Relaxed structures from a DFT study of interstitial H near the interface of HfO2 on Ge(001)

They can include metastable forms and reference structures, such as a clean host or a free molecule. Learned potentials proposed many of the starting structures, and made any amorphous part.

A periodic cell (Ge88H5Hf37O86, charge +1), relaxed in r2SCAN:
216
Lattice="11.3521 0 0 0 11.3521 0 -0.0988 -0.4446 27.7928" pbc="T T T"
Ge 11.07 8.849 0.385
Ge 0.413 2.49 0.473
Ge 8.194 5.542 0.515
Ge 5.887 7.974 0.488
Ge 8.739 0.038 0.645
Ge 2.71 0.067 0.59
Ge 5.154 3.254 0.653
Ge 3.348 5.03 0.657
Ge 9.851 7.065 1.639
Ge 7.094 9.825 1.698
Ge 4.234 1.4 1.93
Ge 1.503 4.12 1.946
Ge 4.236 6.92 1.944
Ge 1.31 9.925 1.924
Ge 10.107 1.437 2.029
Ge 6.968 4.126 2.033
Ge 11.314 5.643 3.127
Ge 2.778 8.435 3.231
Ge 8.503 8.442 3.216
Ge 5.684 11.242 3.192
Ge 8.524 2.773 3.339
Ge 2.81 2.699 3.444
Ge 5.665 5.619 3.456
Ge 0.019 11.287 3.469
Ge 1.379 6.993 4.647
Ge 7.096 1.282 4.677
Ge 9.932 4.264 4.684
Ge 7.109 7.078 4.75
Ge 9.886 9.824 4.731
Ge 4.235 9.861 4.652
Ge 4.238 4.155 4.797
Ge 1.423 1.334 4.879
Ge 8.484 -0.097 6.133
Ge 5.694 2.715 6.128
Ge 2.792 5.6 6.122
Ge 8.517 5.643 6.147
Ge -0.02 8.399 6.099
Ge 5.633 8.461 6.12
Ge 11.329 2.83 6.152
Ge 2.874 11.244 6.188
Ge 9.881 1.382 7.522
Ge 7.091 4.176 7.531
Ge 4.208 7.021 7.538
Ge 1.408 9.795 7.529
Ge 7.045 9.878 7.546
Ge 4.288 1.333 7.592
Ge 1.412 4.215 7.589
Ge 9.949 7.021 7.583
Ge 0.022 -0.041 8.871
Ge 5.637 5.582 8.935
Ge 8.462 8.434 8.935
Ge 5.682 -0.086 9.017
Ge 2.853 2.775 8.976
Ge 8.502 2.795 8.985
Ge -0.014 5.598 9.018
Ge 2.797 8.409 8.996
Ge 9.723 10.11 10.217
Ge 1.415 1.326 10.339
Ge 7.065 7.001 10.341
Ge 7.08 1.384 10.401
Ge 4.246 4.198 10.436
Ge 9.968 4.154 10.428
Ge 4.235 9.819 10.373
Ge 1.412 6.977 10.462
H 10.604 9.177 11.307
Ge 2.812 -0.097 11.739
Ge 8.546 5.652 11.746
Ge 0.037 2.676 11.819
Ge 5.665 2.758 11.827
Ge 5.626 8.368 11.759
Ge 8.525 0.077 11.895
Ge 2.763 5.533 11.889
Ge 0.237 8.211 12.249
Ge 7.289 4.074 13.124
Ge 7.056 9.889 13.062
Ge 4.161 1.345 13.177
Ge 4.213 6.948 13.242
Ge 1.328 4.121 13.322
Ge 10.067 1.323 13.415
Ge 9.869 6.91 13.449
Ge 1.563 9.941 13.404
Ge 5.915 5.618 14.307
Ge 5.534 -0.181 14.445
Ge 9.098 3.244 14.607
Ge 10.817 5.013 14.607
Ge 8.189 8.356 14.561
Ge 2.626 2.527 14.691
O 6.767 7.212 14.695
Ge 3.254 8.709 14.662
Ge 0.271 0.068 14.936
O 4.439 9.982 15.253
O 1.472 1.339 15.532
H 6.353 0.493 15.559
O 5.85 5.176 16.014
H 11.267 5.253 16.039
O 3.552 2.845 16.11
O 2.594 8.453 16.235
O 8.663 2.977 16.299
O 7.979 8.807 16.256
O 10.866 10.781 16.349
O 2.996 5.627 16.353
O 8.46 5.914 16.663
Hf 6.563 7.096 16.865
O 0.015 7.901 17.008
O 4.945 8.05 17.192
O 4.315 0.532 17.343
Hf 1.824 6.895 17.433
O 8.075 0.479 17.501
O 5.759 3.011 17.513
Hf 7.47 4.158 17.477
O 2.068 10.635 17.53
Hf 3.966 4.388 17.552
Hf 4.015 9.8 17.585
Hf 2.411 1.291 17.749
O 0.246 5.629 17.908
Hf 6.2 1.089 17.978
O 2.181 3.32 18.096
Hf 0.24 9.694 18.059
Hf 9.814 6.695 18.188
Hf 8.158 9.805 18.169
O 6.091 10.266 18.193
O 5.819 5.605 18.359
Hf 9.72 1.53 18.529
O 7.582 7.692 18.525
O 0.48 1.189 18.584
O 9.843 8.597 18.814
O 2.787 5.663 18.892
O 1.858 8.32 18.9
O 9.844 10.877 18.875
O 8.012 2.693 18.974
O 10.438 3.465 18.962
O 8.301 5.24 18.967
Hf 0.885 4.258 19.291
O 3.942 9.88 19.592
O 2.868 1.109 19.764
O 5.742 0.953 19.873
O 4.231 3.746 19.863
Hf 6.76 6.425 19.938
O 0.593 10.208 20.067
O 7.73 10.162 20.138
O 10.223 6.123 20.168
Hf 9.051 4.017 20.469
O 5.943 8.148 20.514
O 10.062 1.376 20.617
Hf 5.732 10.228 20.602
Hf 0.978 0.849 20.687
O 1.243 2.871 20.821
Hf 2.406 9.093 20.766
Hf 4.421 2.078 20.903
Hf 3.391 5.423 20.85
O 1.236 5.44 21.009
Hf 9.553 10.395 20.983
O 7.838 5.431 21.338
O 3.335 7.347 21.335
O 5.356 5.768 21.477
O 10.446 3.93 21.913
Hf 10.972 6.74 21.932
O 9.529 8.57 21.902
O 2.011 10.837 22.004
O 8.052 3.011 22.054
O 0.889 8.316 22.141
O 4.163 9.54 22.055
O 5.422 0.319 22.232
O 10.899 -0.14 22.369
O 8.357 0.14 22.357
Hf 5.151 7.751 22.408
O 3.205 1.748 22.48
O 5.337 3.139 22.496
O 3.039 4.392 22.539
Hf 1.012 3.892 22.624
Hf 9.661 1.844 22.743
O 6.739 9.219 22.717
Hf 6.765 4.491 22.77
Hf 3.643 -0.122 23.308
O 0.352 2.046 23.377
O 9.533 6.438 23.354
O 6.765 6.694 23.379
O 0.638 5.725 23.523
Hf 0.598 9.872 23.461
Hf 8.375 8.2 23.643
Hf 6.801 -0.185 23.746
Hf 3.858 3.202 23.978
O 4.592 7.48 24.335
O 2.431 9.875 24.32
O 9.557 3.401 24.422
O 10.323 9.059 24.439
O 9.258 0.978 24.607
O 5.003 10.424 24.628
O 6.694 1.634 24.741
O 1.866 3.69 24.663
O 7.391 4.53 24.731
O 4.894 4.723 24.777
O 3.108 1.395 24.924
O 7.962 9.879 24.892
O 0.279 -0.136 25.134
Hf 9.382 5.383 25.061
Hf 1.132 1.724 25.228
Hf 6.083 6.303 25.293
Hf 1.452 5.735 25.436
O 8.129 6.993 25.468
Hf 8.236 2.458 25.619
Hf 3.682 8.875 25.559
Hf 9.704 10.636 25.581
O 2.179 7.531 25.695
O 11.007 5.742 26.167
O 11.191 2.479 26.644
O 5.244 7.818 26.647
O 2.615 4.951 26.899
H 0.291 8.06 26.859
O 8.49 0.602 26.981
H 5.531 2.413 27.035
O 8.637 4.119 26.951
O 3.401 9.946 27.249
O 1.572 0.888 27.58
O 6.701 6.061 27.613
O 9.847 9.787 27.578

A periodic cell (Ge88H5Hf37O86, charge +1), relaxed in r2SCAN:
216
Lattice="11.3521 0 0 0 11.3521 0 -0.0988 -0.4446 27.7928" pbc="T T T"
Ge 11.131 8.709 0.449
Ge 0.328 2.4 0.47
Ge 8.146 5.493 0.533
Ge 5.858 7.926 0.493
Ge 2.637 0.018 0.628
Ge 5.112 3.193 0.618
Ge 3.284 4.947 0.601
Ge 8.823 11.213 0.7
Ge 9.839 6.981 1.667
Ge 7.086 9.749 1.71
Ge 4.208 1.348 1.916
Ge 1.454 4.052 1.919
Ge 4.184 6.854 1.901
Ge 6.923 4.052 2.021
Ge 1.306 9.854 1.986
Ge 10.089 1.359 2.077
Ge 11.3 5.57 3.143
Ge 8.502 8.382 3.225
Ge 5.678 11.203 3.181
Ge 8.492 2.716 3.344
Ge 2.791 8.377 3.255
Ge 2.785 2.649 3.423
Ge 5.632 5.572 3.425
Ge 0.02 11.229 3.512
Ge 1.367 6.945 4.645
Ge 7.078 1.235 4.687
Ge 9.922 4.199 4.693
Ge 7.1 7.018 4.729
Ge 4.255 9.815 4.661
Ge 9.869 9.778 4.747
Ge 4.216 4.109 4.773
Ge 1.436 1.287 4.886
Ge 5.683 2.69 6.117
Ge 2.792 5.565 6.103
Ge 8.514 5.607 6.141
Ge -0.018 8.363 6.099
Ge 5.69 8.443 6.119
Ge 8.483 11.225 6.144
Ge 11.321 2.756 6.154
Ge 2.893 11.212 6.193
Ge 7.092 4.145 7.521
Ge 4.253 6.982 7.48
Ge 1.396 9.788 7.52
Ge 4.308 1.307 7.598
Ge 9.895 1.319 7.55
Ge 1.426 4.157 7.55
Ge 9.928 7.017 7.579
Ge 7.095 9.843 7.585
Ge 0.001 -0.109 8.931
Ge 11.314 5.536 8.941
Ge 5.658 5.574 8.923
Ge 2.878 8.426 8.9
Ge 5.723 -0.093 9.02
Ge 2.872 2.762 8.968
Ge 8.514 2.775 8.968
Ge 8.534 8.458 9.012
Ge 1.623 6.786 10.198
Ge 1.413 1.328 10.304
Ge 7.067 7.018 10.325
Ge 7.138 1.366 10.414
Ge 4.287 4.181 10.424
Ge 9.952 4.159 10.416
Ge 4.259 9.821 10.354
Ge 9.921 9.938 10.463
H 0.762 7.804 11.223
Ge 2.839 -0.068 11.684
Ge 8.536 5.684 11.729
Ge 0.037 2.695 11.777
Ge 5.716 2.759 11.817
Ge 5.645 8.397 11.763
Ge 8.594 0.071 11.903
Ge 2.818 5.53 11.895
Ge 11.171 8.73 12.227
Ge 4.165 1.375 13.123
Ge 7.277 4.134 13.13
Ge 7.045 9.959 13.068
Ge 1.316 4.143 13.262
Ge 4.193 7.03 13.254
Ge 10.088 1.405 13.43
Ge 9.855 6.998 13.396
Ge 1.57 10.059 13.37
Ge 5.887 5.682 14.308
Ge 5.512 -0.115 14.446
Ge 10.845 5.112 14.542
Ge 8.177 8.413 14.539
Ge 2.702 2.634 14.624
Ge 9.115 3.344 14.588
O 6.754 7.278 14.71
Ge 3.208 8.796 14.674
Ge 0.411 0.252 14.913
O 4.394 10.074 15.267
H 6.309 0.568 15.566
O 1.627 1.471 15.592
O 3.869 3.265 15.702
O 5.868 5.275 16.03
H -0.042 5.371 15.963
O 2.552 8.548 16.248
O 8.043 8.88 16.248
O 8.683 3.076 16.276
O 3.026 5.808 16.268
O 11.03 10.834 16.267
O 8.48 6.002 16.657
Hf 6.605 7.174 16.867
O -0.032 7.965 17.045
O 4.988 8.154 17.182
O 4.326 0.675 17.445
Hf 4.049 4.512 17.365
Hf 1.848 6.955 17.426
O 8.071 0.603 17.54
O 5.783 3.107 17.518
Hf 7.499 4.231 17.461
Hf 4.091 9.89 17.631
O 2.123 10.677 17.592
O 2.333 3.331 17.892
O 0.283 5.672 17.876
Hf 2.398 1.282 17.991
Hf 0.3 9.771 17.981
Hf 6.219 1.222 18.092
Hf 8.133 9.921 18.123
Hf 9.851 6.771 18.183
O 6.147 10.384 18.151
O 5.834 5.709 18.353
O 7.647 7.796 18.522
Hf 9.716 1.6 18.607
O 0.472 1.315 18.662
O 9.92 10.901 18.677
O 2.849 5.659 18.808
O 10.456 3.549 18.922
O 8.302 5.321 18.949
O 1.92 8.383 18.882
O 8.006 2.78 18.978
O 9.958 8.634 19.041
Hf 0.987 4.23 19.146
O 4.053 9.932 19.641
O 2.829 1.087 19.944
Hf 6.786 6.518 19.936
O 5.788 0.972 19.997
O 4.22 3.705 19.977
O 0.599 10.302 20.03
O 10.235 6.148 20.089
O 7.876 10.238 20.157
Hf 9.119 4.16 20.441
O 5.989 8.227 20.552
O 10.021 1.472 20.657
O 1.191 2.918 20.745
Hf 2.44 9.143 20.738
Hf 9.816 9.95 20.715
Hf 3.401 5.423 20.805
Hf 5.846 10.292 20.777
Hf 0.866 0.913 20.904
O 1.297 5.413 20.876
Hf 4.42 2.068 21.043
O 7.87 5.547 21.324
O 3.335 7.381 21.27
O 5.363 5.8 21.441
O 10.472 4.374 21.926
Hf 10.885 6.625 21.932
O 9.399 8.351 21.854
O 8.086 3.129 21.988
O 0.782 8.3 21.964
O 4.125 9.579 22.081
O 1.908 10.839 22.087
O 10.711 10.964 22.272
O 5.308 0.364 22.382
Hf 5.088 7.781 22.402
O 3.105 1.782 22.535
Hf 0.983 3.938 22.522
O 8.057 0.332 22.566
O 3.022 4.455 22.564
Hf 9.409 1.701 22.704
O 5.305 3.151 22.661
Hf 6.76 4.543 22.707
O 6.665 9.297 22.741
O 0.276 1.931 23.039
Hf 3.53 -0.126 23.397
O 9.501 6.404 23.44
O 6.698 6.755 23.354
Hf 0.564 9.729 23.407
O 0.757 5.825 23.462
Hf 8.313 8.157 23.662
Hf 6.678 -0.196 23.939
Hf 3.717 3.257 24.037
O 2.413 9.66 24.236
O 4.522 7.469 24.321
O 9.493 3.358 24.428
O 10.299 8.926 24.405
O 1.633 3.627 24.569
O 7.255 4.648 24.638
O 9.604 0.911 24.679
O 4.87 10.455 24.752
O 2.84 1.355 24.924
O 7.986 9.871 24.91
O 6.952 1.53 25.016
Hf 0.848 1.665 25.026
O 4.691 4.732 24.963
O 0.366 -0.32 25.087
Hf 9.234 5.345 25.094
Hf 5.991 6.285 25.277
Hf 1.369 5.681 25.413
O 8.039 7.016 25.485
Hf 3.595 8.8 25.612
Hf 9.781 10.478 25.601
Hf 8.565 2.25 25.831
O 2.147 7.431 25.836
O 10.923 5.679 26.118
O 10.973 2.286 26.632
O 5.209 7.796 26.657
O 8.574 4.085 26.94
O 2.451 4.723 26.856
O 8.636 0.424 27.032
H 5.503 2.339 27.014
H 0.409 7.918 26.954
O 3.292 9.904 27.26
O 1.445 0.782 27.635
O 6.671 6.02 27.622
O 9.913 9.624 27.606

A periodic cell (Ge88H5Hf37O86, net moment 1 μB), relaxed in r2SCAN:
216
Lattice="11.3521 0 0 0 11.3521 0 -0.0988 -0.4446 27.7928" pbc="T T T"
Ge 11.082 8.857 0.397
Ge 0.419 2.495 0.477
Ge 8.202 5.548 0.517
Ge 5.894 7.979 0.487
Ge 8.75 0.046 0.65
Ge 2.719 0.073 0.592
Ge 5.166 3.266 0.662
Ge 3.357 5.042 0.66
Ge 9.859 7.071 1.646
Ge 7.101 9.832 1.699
Ge 4.246 1.405 1.932
Ge 1.51 4.132 1.945
Ge 1.323 9.934 1.935
Ge 10.117 1.445 2.038
Ge 6.982 4.135 2.044
Ge 4.25 6.927 1.955
Ge 11.319 5.645 3.141
Ge 2.792 8.443 3.246
Ge 8.513 8.452 3.219
Ge 5.695 11.249 3.2
Ge 2.821 2.711 3.44
Ge 8.536 2.781 3.357
Ge 0.03 -0.055 3.482
Ge 5.685 5.631 3.47
Ge 7.11 1.285 4.692
Ge 9.946 4.267 4.712
Ge 1.383 7.001 4.656
Ge 9.89 9.833 4.738
Ge 4.252 9.866 4.668
Ge 4.251 4.16 4.797
Ge 7.134 7.089 4.766
Ge 1.435 1.358 4.884
Ge 5.706 2.724 6.137
Ge 2.798 5.597 6.118
Ge -0.021 8.407 6.108
Ge 5.668 8.479 6.14
Ge 2.884 -0.088 6.185
Ge 8.496 -0.09 6.155
Ge -0.02 2.824 6.19
Ge 8.544 5.66 6.18
Ge 7.106 4.182 7.545
Ge 4.228 7.017 7.514
Ge 1.392 9.838 7.513
Ge 4.31 1.33 7.6
Ge 9.902 1.357 7.57
Ge 1.43 4.223 7.609
Ge 9.97 7.043 7.634
Ge 7.09 9.872 7.59
Ge 5.635 5.585 8.941
Ge 2.812 8.445 8.909
Ge -0.023 -0.103 8.951
Ge 5.712 -0.075 9.032
Ge 2.858 2.759 8.978
Ge 8.527 2.81 9
Ge 8.519 8.474 9.013
Ge 0.062 5.647 9.062
Ge 1.404 1.317 10.333
Ge 7.064 7.008 10.333
Ge 7.123 1.379 10.419
Ge 4.247 4.182 10.434
Ge 9.993 4.192 10.439
Ge 4.229 9.831 10.35
Ge 9.916 9.902 10.481
Ge 1.502 7.202 10.624
H 2.588 8.06 11.542
Ge 2.792 -0.103 11.741
Ge 0.018 2.66 11.821
Ge 5.679 2.748 11.832
Ge 8.522 5.658 11.751
Ge 5.6 8.356 11.753
Ge 8.555 0.032 11.887
Ge 2.754 5.488 11.915
Ge 11.269 8.5 12.008
Ge 7.288 4.073 13.14
Ge 7.033 9.887 13.056
Ge 4.149 1.343 13.163
Ge 1.306 4.099 13.325
Ge 4.186 6.926 13.25
Ge 1.465 9.921 13.343
Ge 10.039 1.324 13.432
Ge 9.864 6.985 13.371
Ge 5.897 5.609 14.315
Ge 5.494 -0.203 14.43
Ge 8.163 8.347 14.548
Ge 9.12 3.273 14.616
Ge 10.807 5.083 14.555
Ge 3.169 8.705 14.624
Ge 2.62 2.52 14.69
O 6.742 7.206 14.712
Ge 0.271 0.07 14.922
O 4.367 9.976 15.227
H 6.303 0.457 15.562
O 1.474 1.337 15.551
O 5.848 5.168 16.031
H 11.259 5.339 15.98
O 3.547 2.846 16.113
O 2.561 8.448 16.226
O 8.703 2.993 16.322
O 7.965 8.802 16.255
O 10.866 10.789 16.347
O 2.988 5.627 16.358
O 8.447 5.917 16.673
Hf 6.551 7.096 16.865
O -0.014 7.901 17.02
O 4.925 8.041 17.197
O 4.297 0.52 17.327
Hf 1.808 6.892 17.43
O 8.056 0.482 17.484
O 5.761 3.007 17.512
Hf 7.473 4.16 17.471
Hf 3.965 4.391 17.548
O 2.053 10.633 17.539
Hf 3.989 9.789 17.559
Hf 2.398 1.295 17.725
O 0.234 5.633 17.92
Hf 6.179 1.08 17.953
Hf 0.221 9.7 18.045
O 2.178 3.32 18.097
Hf 9.802 6.706 18.192
Hf 8.145 9.807 18.155
O 6.079 10.257 18.192
O 5.806 5.607 18.372
Hf 9.708 1.541 18.503
O 7.578 7.692 18.527
O 0.474 1.197 18.578
O 9.83 8.609 18.836
O 9.832 10.888 18.849
O 2.779 5.665 18.892
O 1.845 8.318 18.897
O 8.015 2.693 18.982
O 10.436 3.465 18.967
O 8.293 5.236 18.971
Hf 0.882 4.259 19.288
O 3.929 9.875 19.575
O 2.862 1.112 19.754
O 5.73 0.955 19.853
O 4.225 3.75 19.86
Hf 6.757 6.422 19.938
O 0.565 10.208 20.065
O 7.727 10.171 20.131
O 10.208 6.131 20.175
Hf 9.042 4.009 20.468
O 5.942 8.15 20.512
O 10.06 1.369 20.606
Hf 5.723 10.228 20.574
Hf 0.972 0.852 20.666
O 1.241 2.872 20.823
Hf 3.386 5.427 20.847
Hf 2.4 9.093 20.753
Hf 4.413 2.077 20.887
O 1.228 5.442 21.009
Hf 9.561 10.392 20.958
O 7.828 5.42 21.341
O 3.33 7.351 21.332
O 5.348 5.772 21.48
O 10.442 3.918 21.911
Hf 10.968 6.745 21.929
O 9.531 8.573 21.9
O 4.164 9.543 22.04
O 2.008 10.838 21.989
O 8.049 3.004 22.062
O 0.888 8.318 22.137
O 5.424 0.317 22.216
O 10.896 -0.137 22.364
O 8.361 0.136 22.355
Hf 5.152 7.754 22.404
O 3.207 1.747 22.474
O 5.333 3.135 22.485
O 3.032 4.391 22.534
Hf 1.005 3.892 22.624
Hf 9.665 1.836 22.735
O 6.741 9.214 22.722
Hf 6.758 4.486 22.776
Hf 3.644 -0.124 23.292
O 0.355 2.046 23.381
O 9.532 6.44 23.352
O 6.767 6.695 23.378
O 0.633 5.725 23.524
Hf 0.596 9.876 23.452
Hf 8.378 8.205 23.641
Hf 6.805 -0.184 23.729
Hf 3.856 3.2 23.966
O 4.594 7.484 24.332
O 2.433 9.874 24.306
O 9.566 3.408 24.424
O 10.325 9.061 24.436
O 9.277 0.983 24.608
O 5.001 10.426 24.618
O 6.711 1.633 24.732
O 1.869 3.693 24.664
O 7.398 4.533 24.735
O 4.907 4.723 24.748
O 3.111 1.396 24.917
O 7.967 9.887 24.889
O 0.287 -0.139 25.133
Hf 9.387 5.385 25.061
Hf 1.136 1.723 25.229
Hf 6.088 6.306 25.29
Hf 1.456 5.737 25.436
O 8.131 6.999 25.466
Hf 8.249 2.459 25.619
Hf 3.683 8.88 25.554
Hf 9.709 10.638 25.582
O 2.179 7.536 25.685
O 11.012 5.744 26.169
O 11.195 2.479 26.645
O 5.243 7.818 26.645
O 2.635 4.966 26.895
H 0.301 8.071 26.869
O 8.5 0.607 26.98
H 5.548 2.433 27.042
O 8.644 4.124 26.952
O 3.398 9.953 27.239
O 1.579 0.894 27.58
O 6.706 6.064 27.609
O 9.858 9.794 27.58

A periodic cell (Ge88H5Hf37O86, net moment 1 μB), relaxed in r2SCAN:
216
Lattice="11.3521 0 0 0 11.3521 0 -0.0988 -0.4446 27.7928" pbc="T T T"
Ge 11.056 8.786 0.409
Ge 0.371 2.444 0.464
Ge 8.157 5.505 0.516
Ge 5.862 7.933 0.495
Ge 2.667 0.056 0.594
Ge 5.122 3.202 0.625
Ge 3.317 4.973 0.619
Ge 8.743 11.321 0.668
Ge 9.828 7.011 1.658
Ge 7.076 9.775 1.714
Ge 4.218 1.361 1.931
Ge 1.481 4.076 1.932
Ge 4.207 6.857 1.927
Ge 1.297 9.88 1.922
Ge 10.098 1.383 2.045
Ge 6.939 4.064 2.016
Ge 11.306 5.594 3.141
Ge 2.778 8.395 3.22
Ge 8.498 8.397 3.233
Ge 5.674 11.205 3.204
Ge 8.512 2.731 3.336
Ge 2.798 2.661 3.444
Ge 5.656 5.57 3.442
Ge 0.02 11.233 3.48
Ge 1.379 6.958 4.649
Ge 7.105 1.237 4.693
Ge 9.935 4.199 4.693
Ge 4.236 9.805 4.656
Ge 4.239 4.112 4.798
Ge 7.108 7.019 4.751
Ge 9.893 9.773 4.751
Ge 1.431 1.276 4.884
Ge 5.704 2.681 6.138
Ge 2.809 5.569 6.118
Ge -0.002 8.36 6.126
Ge 5.662 8.427 6.123
Ge -0.016 2.754 6.165
Ge 8.538 5.601 6.15
Ge 2.889 11.195 6.196
Ge 8.504 11.214 6.154
Ge 7.114 4.141 7.544
Ge 4.238 6.989 7.535
Ge 4.313 1.283 7.6
Ge 9.926 1.296 7.573
Ge 1.44 4.154 7.561
Ge 9.954 6.979 7.606
Ge 1.425 9.767 7.566
Ge 7.09 9.813 7.567
Ge 5.672 5.574 8.946
Ge 5.738 -0.126 9.012
Ge 2.887 2.745 8.966
Ge 8.533 2.745 8.98
Ge 0.048 5.551 8.981
Ge 2.842 8.367 9.002
Ge 8.539 8.441 8.993
Ge 0.018 11.207 8.971
Ge 1.481 1.276 10.335
Ge 7.164 1.302 10.414
Ge 10.015 4.122 10.389
Ge 4.304 4.161 10.427
Ge 1.448 6.929 10.443
Ge 7.1 6.992 10.366
Ge 4.291 9.793 10.382
Ge 9.983 9.802 10.475
Ge 8.601 5.619 11.72
Ge 2.919 -0.105 11.755
Ge 0.066 2.637 11.791
Ge 5.749 2.719 11.801
Ge 5.722 8.44 11.823
Ge 8.676 0.013 11.882
Ge 2.809 5.494 11.88
Ge 0.072 8.345 11.876
H 0.157 11.049 12.435
Ge 7.426 3.978 13.102
Ge 7.105 10.004 13.142
Ge 1.223 10.135 13.143
Ge 4.229 1.368 13.169
Ge 4.316 6.903 13.204
Ge 1.354 4.081 13.27
Ge 9.972 6.97 13.292
Ge 10.147 1.326 13.483
Ge 6.095 5.572 14.213
Ge 5.559 -0.082 14.53
Ge 10.895 5.102 14.518
Ge 8.328 8.414 14.485
O 6.97 7.166 14.63
Ge 2.733 2.605 14.668
Ge 9.235 3.266 14.657
Ge 0.407 0.197 15.096
O 4.434 10.201 15.322
Ge 3.74 7.455 15.513
H 6.387 0.735 15.579
O 1.676 1.451 15.715
O 3.815 3.379 15.77
H 0.049 5.44 15.907
O 6.011 5.214 15.977
O 8.107 8.779 16.25
O 3.143 5.963 16.348
O 2.548 8.474 16.323
O 8.806 2.998 16.394
O 10.904 10.983 16.52
O 8.533 5.926 16.689
O 4.999 8.008 16.685
Hf 6.798 7.082 16.761
O 11.258 7.955 17.079
Hf 3.99 9.928 17.302
O 4.23 0.677 17.363
O 8.06 0.513 17.521
O 5.78 3.062 17.532
Hf 7.527 4.146 17.452
Hf 4.08 4.398 17.517
Hf 1.65 6.983 17.571
O 2.033 10.61 17.562
Hf 6.158 1.102 17.929
Hf 2.31 1.233 17.929
O 2.302 3.303 17.91
O 0.176 5.647 17.999
O 6.043 10.271 18.019
Hf 0.151 9.773 18.139
Hf 8.128 9.857 18.152
O 5.744 5.702 18.307
Hf 9.778 6.757 18.261
Hf 9.686 1.593 18.528
O 7.553 7.739 18.513
O 0.432 1.355 18.683
O 2.742 5.625 18.82
O 9.789 8.679 18.907
O 7.998 2.723 19.008
O 10.4 3.533 18.986
O 8.229 5.27 18.961
O 1.619 8.267 19.043
O 9.799 10.951 18.964
Hf 0.938 4.145 19.185
O 3.901 9.782 19.433
O 5.668 0.945 19.817
O 4.209 3.753 19.835
O 2.831 1.075 19.897
Hf 6.686 6.447 19.912
O 0.688 10.367 20.044
O 7.607 10.21 20.099
O 10.09 6.198 20.213
Hf 9.02 4.084 20.483
O 5.898 8.173 20.495
Hf 5.596 10.239 20.522
O 10.041 1.449 20.697
Hf 2.383 9.169 20.746
O 1.254 2.915 20.791
Hf 3.321 5.455 20.807
Hf 0.88 0.897 20.908
Hf 4.395 2.087 20.92
O 1.171 5.425 20.908
Hf 9.406 10.417 21.034
O 7.757 5.464 21.324
O 3.282 7.375 21.301
O 5.288 5.794 21.451
O 10.398 4.024 21.944
Hf 10.927 6.756 21.935
O 9.438 8.588 21.917
O 4.125 9.584 21.989
O 8.004 3.062 22.05
O 0.835 8.339 22.074
O 1.955 10.851 22.09
O 5.356 0.344 22.212
O 10.839 -0.231 22.361
O 8.284 0.192 22.372
Hf 5.099 7.767 22.394
O 3.15 1.774 22.484
O 5.283 3.142 22.528
O 2.999 4.432 22.506
Hf 0.963 3.94 22.572
O 6.687 9.215 22.74
Hf 9.569 1.889 22.762
Hf 6.701 4.523 22.766
O 0.34 1.998 23.208
Hf 3.593 -0.097 23.337
O 9.503 6.433 23.367
O 6.705 6.712 23.36
O 0.676 5.792 23.473
Hf 0.574 9.815 23.469
Hf 6.725 -0.213 23.744
Hf 8.32 8.185 23.656
Hf 3.769 3.238 23.968
O 4.544 7.492 24.313
O 2.432 9.806 24.289
O 9.514 3.386 24.422
O 10.309 9.001 24.453
O 9.399 0.96 24.629
O 1.749 3.677 24.598
O 4.963 10.453 24.631
O 7.324 4.591 24.697
O 6.81 1.582 24.767
O 4.813 4.741 24.77
O 3.014 1.399 24.911
O 7.962 9.904 24.868
O 0.303 -0.194 25.116
Hf 9.293 5.372 25.072
Hf 1.029 1.704 25.167
Hf 6.033 6.304 25.29
Hf 1.409 5.719 25.424
O 8.074 7.017 25.462
Hf 3.631 8.842 25.59
Hf 9.717 10.578 25.595
Hf 8.337 2.341 25.711
O 2.149 7.503 25.741
O 10.959 5.704 26.121
O 11.095 2.396 26.619
O 5.209 7.799 26.647
O 2.559 4.859 26.848
O 8.603 4.104 26.921
H 0.251 7.994 26.873
O 8.516 0.548 26.988
H 5.501 2.362 27.007
O 3.359 9.96 27.224
O 1.532 0.866 27.552
O 6.675 6.03 27.582
O 9.839 9.729 27.571
